First-principles data

## Y2P4O13 (C2221)
r²SCAN results
maximum polar LO phonon wavenumber: 1345 cm⁻¹

## cubic LaCa3As3 (P2_13)
r2SCAN and r2SCAN+rVV10 results
maximum polar LO phonon wavenumber: 240 cm⁻¹

## cubic GeAs4Se8 (F-43m)
r2SCAN and r2SCAN+rVV10 results
maximum polar LO phonon wavenumber: 272 cm⁻¹

## γ-AlNaO2
r²SCAN results
maximum polar LO phonon wavenumber: 930 cm⁻¹

## monoclinic SiP2O7 (P2_1/c)
r²SCAN results
maximum polar LO phonon wavenumber: 1309 cm⁻¹

## NaYP2O7 (P21)
r²SCAN results
maximum polar LO phonon wavenumber: 1242 cm⁻¹

## monoclinic SrPtP2O8 (C2/m)
r²SCAN results
maximum polar LO phonon wavenumber: 1192 cm⁻¹

## rhombohedral MgZrS3O12 (R3c)
r²SCAN results
remark: has imaginary modes
maximum polar LO phonon wavenumber: 1341 cm⁻¹

## orthorhombic MnBa2Te3 (Pnma)
r2SCAN+rVV10 and HSE06 results
maximum polar LO phonon wavenumber: 201 cm⁻¹

## rhombohedral LiC3O3N3H3Cl (R3m)
r2SCAN and r2SCAN+rVV10 results
maximum polar LO phonon wavenumber: 3200 cm⁻¹

## triclinic Ti2VO7P (P1)
r2SCAN+U and HSE06 results
maximum polar LO phonon wavenumber: 1178 cm⁻¹

## krausite (KFe(SO4)2·H2O)
r2SCAN+U and HSE06 results
maximum polar LO phonon wavenumber: 3574 cm⁻¹

## wurtzite BeSe
r²SCAN results
maximum polar LO phonon wavenumber: 573 cm⁻¹

## monoclinic Sc2O5Se (P2_1/c)
r²SCAN results
maximum polar LO phonon wavenumber: 910 cm⁻¹

## SrCaB5O9Cl·H2O (P1)
r²SCAN results
maximum polar LO phonon wavenumber: 3504 cm⁻¹

## trigonal Al2Rb2Sb2O7 (P-3m1)
r²SCAN results
maximum polar LO phonon wavenumber: 1028 cm⁻¹